trigonal HgZn2Se2Te (space group P3m1), neutral Se on the Hg site, supercell size: 24 atoms, reference: pure elements
functional: PET-OMAD-S+D3(BJ) (machine-learned potential)
E_f: 1.56 eV

orthorhombic Sc4BiSe3 (space group Pmmm), neutral missing Se atom (site 1 of 2), supercell size: 32 atoms, reference: pure elements
functional: MACE-MPA-0 (machine-learned potential)
E_f: 3.84 eV

rhombohedral NbMo7 (space group R-3m), neutral B in an interstitial position, 32-atom supercell, Nb-rich conditions
functional: vdW-DF-C09
remark: doubtful: it includes the strain energy of another functional's geometry
E_f: 1.44 eV

trigonal Hf2TaNb3C6 (space group P-3m1), neutral missing Nb atom (site 1 of 2), supercell size: 36 atoms, reference: pure elements
functional: r²SCAN+SOC
remark: doubtful: it includes the strain energy of another functional's geometry
E_f: 5.90 eV

rhombohedral Mg2RuGa3 (space group R-3m), neutral missing Mg atom, supercell size: 24 atoms, reference: pure elements
functional: SevenNet-0 (machine-learned potential)
E_f: 0.83 eV

Ag3PSe4 (space group P-43n), neutral O interstitial, 32-atom cell, from the pure elements
functional: DFT (PBEsol)
E_f: 0.67 eV

rhombohedral ordered AlP0.4Sb0.6 (space group R3m), neutral missing Sb atom (site 1 of 3), supercell size: 70 atoms, reference: pure elements
functional: r2SCAN meta-GGA
remark: doubtful
E_f: 3.34 eV

LaAu5Ga2Sn (space group P4/mmm), neutral Au vacancy (8-fold site), 36-atom cell, from the pure elements
functional: mBEEF
remark: doubtful: it includes the strain energy of another functional's geometry
E_f: 0.71 eV

rhombohedral CdIn2GeO6 (space group R3), neutral Ne in an interstitial position, supercell size: 40 atoms, reference: pure elements
functional: SevenNet-l3i5 (machine-learned potential)
E_f: 0.99 eV

trigonal GeSi11 (space group P31m), neutral missing Si atom (site 5 of 5), 36-atom supercell, Si-rich conditions
functional: HSE06 hybrid DFT
remark: doubtful: it includes the strain energy of another functional's geometry
E_f: 4.03 eV

In7AlPAs7 (space group Pmm2), neutral In-on-As antisite (site 7 of 7), 32-atom cell, from the pure elements
functional: r2SCAN meta-GGA
remark: doubtful: it includes the strain energy of another functional's geometry
E_f: 2.36 eV

monoclinic CaMg2Zn9 (space group C2/m), neutral missing Zn atom (site 2 of 3), supercell size: 36 atoms, reference: pure elements
functional: DFT (PBEsol)
E_f: 0.56 eV